Within PET-OMAD-S+D3(BJ) (machine-learned potential), TlGaSSe [P3m1] ((0001) in-plane biaxial strain of +2.25%, no out-of-plane cell relaxation) is found to have an energy relative to the unstrained cell of 7.299 meV/atom and a mean in-plane stress, positive in tension of 2.072 GPa.

Within MACE-MPA-0 (machine-learned potential), HfZrTi2O8 [I-4] (+2.4% biaxial strain in the (001) plane, other dimensions held) is found to have an energy relative to the unstrained cell of 20.07 meV/atom and a mean in-plane stress, positive in tension of 11.62 GPa.

Within vdW-DF-cx, α-Mg (-2.4% (11-20) biaxial strain) (remark: doubtful) is found to have an energy relative to the unstrained cell of 7.478 meV/atom.

Within DFT-PBEsol, KNbO3 [Pm-3m] (-1% biaxial strain in the (001) plane) is found to have an energy relative to the unstrained cell of 4.055 meV/atom and a mean in-plane stress, positive in tension of -4.901 GPa.

TiTaNb2Co8 [R3m] (+3% (0001) biaxial strain) was studied in MACE-MPA-0 (machine-learned potential), where its energy relative to the unstrained cell equals 21.14 meV/atom and its mean in-plane stress, positive in tension equals 8.575 GPa.

Within MACE-MPA-0 (machine-learned potential), ScZnAlO4 [R3m] (-3% (0001) biaxial strain) is found to have an energy relative to the unstrained cell of 19.97 meV/atom and a mean in-plane stress, positive in tension of -10.01 GPa.

Within PET-OMat-S (machine-learned potential), rock-salt NbC (+2.25% (001) biaxial strain) is found to have an energy relative to the unstrained cell of 21.46 meV/atom and a mean in-plane stress, positive in tension of 12.75 GPa.

MgZn2O3 [Cm] (+3.6% (100) biaxial strain) was studied in MACE-MPA-0 (machine-learned potential), where its energy relative to the unstrained cell equals 16.43 meV/atom and its mean in-plane stress, positive in tension equals 5.821 GPa.

TaNbO5 [Pm] ((001) in-plane biaxial strain of +1.6%, no out-of-plane cell relaxation) was studied in DFT-PBEsol, where its energy relative to the unstrained cell equals 11.70 meV/atom and its mean in-plane stress, positive in tension equals 8.301 GPa.

wurtzite CdS [P6_3mc] (+2.25% shear deformation between [0001] and [1-100]) was studied in CHGNet 0.3.0 (machine-learned potential), where its energy relative to the unstrained cell equals 0.216 meV/atom and its shear stress equals 0.137 GPa.

WMo3S3Se5 [P3m1] (+3% shear strain between [0001] and [1-100]) was studied in PET-MAD-S 1.6+D3(BJ) (machine-learned potential), where its energy relative to the unstrained cell equals 0.480 meV/atom and its shear stress equals 0.003 GPa.

Within DFT-PBEsol, cubic diamond (C) (+5.4% shear deformation between [110] and [001]) is found to have an energy relative to the unstrained cell of 29.52 meV/atom and a shear stress of 31.11 GPa.

Within DFT-PBEsol, PbSnSSe [Pmm2] (ε_[001] = -4.5%, uniaxial) is found to have an energy relative to the unstrained cell of 7.894 meV/atom and a uniaxial stress, positive in tension of -2.068 GPa.

Within DFT-PBE, MnFe2Co4Ni5 [Pmm2] ((001) in-plane biaxial strain of +1.6%, no out-of-plane cell relaxation) (remark: doubtful) is found to have an energy relative to the unstrained cell of 6.891 meV/atom.

ordered In0.5Ga0.5N [P3m1] (+1% (10-10) biaxial strain) was studied in optB88-vdW, where its energy relative to the unstrained cell equals 2.215 meV/atom and its mean in-plane stress, positive in tension equals 2.562 GPa.

Li2In3Sn2Pb [Pmmm] (+0.75% (001) biaxial strain) was studied in DFT-PBE (remark: doubtful), where its energy relative to the unstrained cell equals 0.544 meV/atom.